Calculated properties

Sr$_{2}$HfTe$_{4}$ (space group Pbam, orthorhombic), (0 1 0)-oriented surface, 13.1 Å film by MACE-MPA-0 (machine-learned potential) -> specific surface energy 0.43 J m⁻²
Mg$_{6}$PtAg$_{2}$ (space group P$\bar{3}$m1, trigonal), (10$\bar{1}$0)-oriented surface, 4.1 Å film by r²SCAN -> specific surface energy 1.01 J m⁻²
Sc4HfRu (space group P4/mmm), (110) surface, 6.8 Å film by GGA-PBEsol -> specific surface energy 1.52 J m⁻²
La$_{2}$Pt$_{2}$In (space group P4/mbm, tetragonal), (1 0 0)-oriented surface, 3.9 Å film by HSE (remark: doubtful: it includes the strain energy of another functional's geometry) -> specific surface energy 1.08 J m⁻²
Ru$_{3}$Ir$_{3}$Co (space group R3m, rhombohedral), (11$\bar{2}$0)-oriented surface, 6.7 Å film by r²SCAN (remark: doubtful) -> specific surface energy 2.97 J m⁻²
TaVSi (space group P4/nmm, tetragonal), (1 0 0)-oriented surface, 15.8 Å film by r2SCAN+SOC -> specific surface energy 2.94 J m⁻²
Ti$_{5}$GeSb$_{2}$ (space group I4/mcm, tetragonal), (1 0 1)-oriented surface, 4.6 Å film by r2SCAN+D3(BJ)-ATM (remark: doubtful: it includes the strain energy of another functional's geometry) -> specific surface energy 1.62 J m⁻²
SrPd$_{4}$Si$_{4}$ (space group I4/m, tetragonal), (1 0 0)-oriented surface, 8.3 Å film by HISS (remark: doubtful: it includes the strain energy of another functional's geometry) -> specific surface energy 1.41 J m⁻²
YNi$_{2}$Cu$_{4}$ (space group I4/mmm, tetragonal), (1 0 1)-oriented surface, 7.6 Å film by mBEEF (remark: doubtful: it includes the strain energy of another functional's geometry) -> specific surface energy 1.61 J m⁻²
TiVGe (space group P4/nmm, tetragonal), (0 0 1)-oriented surface, 14.0 Å film by r²SCAN -> specific surface energy 1.93 J m⁻²
MgHfIr$_{2}$ (space group Fm$\bar{3}$m, cubic), (1 1 0)-oriented surface, 8.9 Å film by MS1 (remark: doubtful: it includes the strain energy of another functional's geometry) -> specific surface energy 2.28 J m⁻²
Pd$_{3}$S$_{2}$ (space group R32, rhombohedral), (0001)-oriented surface, 10.3 Å film by DFT-LDA (remark: doubtful: it includes the strain energy of another functional's geometry) -> specific surface energy 1.07 J m⁻²
Ta$_{3}$WMo$_{8}$ (space group Immm, orthorhombic), (0 0 1)-oriented surface, 9.5 Å film by BLYP (remark: doubtful: it includes the strain energy of another functional's geometry) -> specific surface energy 2.79 J m⁻²
BaPdSn$_{3}$ (space group I4mm, tetragonal), (1 0 0)-oriented surface, 7.3 Å film by r²SCAN -> specific surface energy 0.64 J m⁻²
PdAuAl4 (space group P4/mmm), (101) surface, 3.4 Å film by MACE-MPA-0 (machine-learned potential) -> specific surface energy 0.93 J m⁻²
LaPd$_{4}$Sn$_{2}$ (space group I4/mcm, tetragonal), (1 0 1)-oriented surface, 8.8 Å film by r²SCAN -> specific surface energy 1.20 J m⁻²
La$_{5}$Cu$_{4}$Zn (space group P4/mmm, tetragonal), (1 1 0)-oriented surface, 10.2 Å film by HSE (remark: doubtful: it includes the strain energy of another functional's geometry) -> specific surface energy 0.79 J m⁻²
monoclinic HfO2 (space group P21/c), (110) surface, 7.2 Å film by HSE12 (remark: doubtful: it includes the strain energy of another functional's geometry) -> specific surface energy 1.46 J m⁻²
Ca$_{2}$PdAl$_{3}$ (space group P6$_{3}$/mmc, hexagonal), (10$\bar{1}$0)-oriented surface, 4.8 Å film by PET-OMAD-S (machine-learned potential) -> specific surface energy 0.85 J m⁻²
Ba$_{6}$IrO$_{2}$ (space group C2/m, monoclinic), (0 1 0)-oriented surface, 8.7 Å film by HSE12s (remark: doubtful: it includes the strain energy of another functional's geometry) -> specific surface energy 0.32 J m⁻²
SrCuInSe$_{3}$ (space group P2$_{1}$/m, monoclinic), (0 1 0)-oriented surface, 10.1 Å film by GGA-PBEsol -> specific surface energy 0.51 J m⁻²
BaSnNb$_{2}$O$_{8}$ (space group C2/m, monoclinic), (1 0 0)-oriented surface, 4.5 Å film by HSE -> specific surface energy 1.55 J m⁻²
alpha-WB (space group I4$_{1}$/amd, tetragonal), (1 0 0)-oriented surface, 7.8 Å film by HSE (remark: doubtful: it includes the strain energy of another functional's geometry) -> specific surface energy 4.03 J m⁻²
Mo2Pd3 (space group I4/mmm), (110) surface, 7.7 Å film by MEAM (force field) -> specific surface energy 2.09 J m⁻²